Calculations on C-site N (site 2 of 2) in HfNb4C3 in P63/mmc (5.56% N substitution) with BEEF-vdW yield an average DOS within approximately ±0.4 eV of the Fermi level of 0.595 states/eV per atom. Calculations on MnPd in P4/mmm with r²SCAN+rVV10 (remark: not the ground state) yield a net spin moment of 2.3 μB/atom. With r2SCAN meta-GGA, we obtain for Zr3Fe4In in C2/m a volume per atom of 15 Å³ per atom. With r2SCAN meta-GGA, we obtain for neutral W on the Ti site in WTi2VO8 in Cmmm (24-atom host supercell) (remark: not the ground state; doubtful) an average DOS within approximately ±0.4 eV of the Fermi level of 0.387 states/eV per atom, a spin polarisation in the vicinity of the Fermi level of 32.74 % and a net spin magnetic moment per cell of 6.3 Bohr magnetons. With PET-OMat-S (machine-learned potential), we obtain for La2Ni in C2/m an E_f of -0.2 eV atom⁻¹. With vdW-DF3-opt1, we obtain for the (101) surface of Nb2Ni in I4/mcm (film 11.4 angstroms in thickness) a vacuum work function of 4.3 eV. Calculations on a neutral C monovacancy (next to 2 Hf, 1 Nb and 3 Ta) in HfTa4Nb2C7 in C2/m (28-atom host supercell) with MS0 yield an average DOS within approximately ±0.4 eV of the Fermi level of 0.320 states/eV per atom. Calculations on the (10-10) surface of Mg3IrCu2 in P-3m1 (3.8 Å film) with r2SCAN meta-GGA (remark: doubtful) yield an average DOS within approximately ±0.2 eV of the Fermi level of 0.301 states/eV per atom. With PET-MAD-S 1.6 (machine-learned potential), we obtain for Zr10ZnCdPb6 in P-31m a Hill-averaged shear modulus G_H of 55.85 GPa, a Young's modulus (Voigt–Reuss–Hill average) of 139.0 GPa, a largest normal-mode wavenumber at the simulation cell's Brillouin-zone center of 210.5 1/cm, a mixing energy relative to Zr5CdPb3 and Zr5ZnPb3 in the P63/mcm structure of 3.084 meV per atom, a polycrystalline Poisson's ratio ν (Hill average) of 0.245 and an aggregate compressional wave velocity V_P of 4.152 km s⁻¹. Calculations on Te-site Br in stannite Cu2CdSiTe4 (1 out of 16) with r²SCAN+D4 yield a net spin magnetic moment per cell of 1 Bohr magnetons and a maximum site-projected spin moment of 0.301 Bohr magnetons. With HSE06 hybrid DFT, we obtain for the (110) surface of Ga3PAs2 in C2221 (film 10.6 angstroms in thickness) a specific surface energy of 1.1 J m⁻². Calculations on a neutral Mo monovacancy (next to 1 Mo and 7 Nb) in Nb4Mo5 in P-3m1 (36-atom host supercell) with r2SCAN meta-GGA yield a mean outward relaxation of the nearest neighbours around the defect of -0.050 Å and a greatest distance moved by any host atom of 0.075 Å.